{"formula": "Cu substituting for Al at the metastable form of the coincidence interface of Al-terminated θ-CuAl2(001) with Ta-terminated WC-type TaN(0001)", "case": "most stable site, one antisite atom per 1.08 nm², matched at 3:15 surface cells, rotated by 15°, TaN strained by 0.1% and -3.7%", "xc": "r2SCAN meta-GGA", "remark": "an idealized interface, with no sites tried inside the TaN; the clean interface may be only metastable", "shortest Cu-Al distance from the antisite atom [Å]": 2.48, "shortest Cu-Cu distance from the antisite atom [Å]": 2.49, "shortest Cu-Ta distance from the antisite atom [Å]": 2.65, "Voronoi volume of the Cu antisite atom [Å³]": 15.6}
{"formula": "bilayer of α-In2Se3 (fourfold side down) on α-In2Se3 (fourfold side up) in AcBbA AbBcA stacking", "case": "anion sites in capitals, lowest plane first, at a biaxial strain of -1%", "xc": "r²SCAN+rVV10", "remark": "not checked against measurements; a layer's own planes slip at some shifts, so it may keep its form only by symmetry", "energy relative to AcBbA BcCaB stacking [meV per unit cell]": 86.19, "interlayer spacing between the facing atomic planes [Å]": 3.904}
{"formula": "reaction Mo(CH2CHCHCH2)3(g) + 3/2 (CH3)3CNH2(g) → Mo(s) + 3/2 CH3C(CH2)CH3(g) + 3 CH3CHCH2(g) + 3/2 CH3CN(g)", "xc": "rev-vdW-DF2", "remark": "this method missed its lab check, putting depositions too far uphill", "electronic reaction energy [eV]": 0.72, "reaction free energy with each gas at 1 bar (200 °C) [eV]": -2.86, "reaction free energy with each gas at 1 bar (300 °C) [eV]": -3.55, "reaction free energy with each gas at 1 bar (400 °C) [eV]": -4.23}
{"formula": "P4mm PbTiO3(001) ferroelectric capacitor with SrO-terminated SrIrO3(001) top and bottom electrodes in short circuit", "case": "17 cation-containing layers, TiO2 facing the electrodes, cubic SrIrO3 perovskite strained into registry with the film, atomically abrupt, monodomain", "xc": "r²SCAN+rVV10", "remark": "not checked against measurements; carriers spilled into the film in r2SCAN+rVV10, so barriers and fields reflect a pinned band edge, not the interface", "out-of-plane electric field in the film (negative if it opposes the polarization) [MV/cm]": -4.7}
{"formula": "amorphous SiO2 with 4.1×10¹⁴ OH/cm²", "case": "reaction O-H* + Ru(EtCp)2 → O-Ru(EtCp)* + EtCpH (Ru(EtCp)2 = bis(ethylcyclopentadienyl)ruthenium) at a full inhibitor layer of hexamethyldisilazane (bound by SiMe3(NHSiMe3) + H* → SiC3H9* + SiC3H11N; 2.8 per nm²), less one molecule per cell,, simulation cell cross-section 1.45 nm²", "xc": "ωB97M-V//r²SCAN+rVV10", "remark": "not checked against measurements; one patch of a glass that a learned potential made; the slab has a lower form", "transition-state energy (relative to the separated reactants) [eV]": 1.75, "activation barrier (from the adsorbed state) [eV]": 2.58, "reaction energy (from the separated reactants to the adsorbed products) [eV]": 0.88, "reaction energy (from the separated reactants to the separated products) [eV]": 2.05}
{"formula": "amorphous Al2O3 with 7.2×10¹⁴ OH/cm²", "case": "reaction O-H* + PH3 → O-PH2* + H2, lateral cell area 1.11 nm², under 10 Pa of gas", "xc": "transition-state theory on HSE06-D3(BJ)//r²SCAN+rVV10", "remark": "not checked against measurements; one patch of a glass that a learned potential made; other bonds change too; the slab has a lower form", "log10 of the rate constant of desorption of the gaseous product in s⁻¹ (250 °C)": 12.6}
{"formula": "amorphous SiO2 (OH/Si = 1/6, modeled as Si36O75H6)", "case": "reaction Si-OH + H2O → Si-OH + H2O of one molecule with one Si-OH bond, for cleavage of one typical Si–O bond of length 1.61 Å, Si center bound to 4 O, departing O bound to 1 H and 1 Si, Si–O–H angle 127°", "xc": "PBE0-D3(BJ) on r²SCAN+rVV10 geometries", "remark": "the glass is a bond-switching model", "theoretical gap of the cell at Γ (before the molecule comes) [eV]": 8.20, "theoretical gap of the cell at Γ (with the molecule beside it, before it reacts) [eV]": 7.59, "theoretical gap of the cell at Γ (at the transition state) [eV]": 7.62, "theoretical gap of the cell at Γ (in the product) [eV]": 8.20}
{"formula": "gaseous ZnHPh⁻", "case": "doublet, anion of: hydrido(phenyl)zinc", "xc": "ωB97X-D3(BJ)", "remark": "the ion is at best metastable", "zero-point energy [eV]": 2.571}